Simulation summary

Compound  Space group  System  Method  Remark  Calculated band gap [eV]
molybdenum disulphide  -  free-standing 2D crystal, lattice fixed to that of MoSe$_{2}$  LDA (VWN)  -  0.93
cubic HgNdMgNa  F-43m, No. 216  uniaxially strained by -1% along [001]  DFT-PBEsol  not the ground state  0.00
orthorhombic ordered Hf$_{0.75}$Zr$_{0.25}$O$_{2}$  Pmm2, No. 25  -  PBEsol0  -  6.82
GeSiC2  R3m  -  GFN1-xTB (tight binding)  -  2.11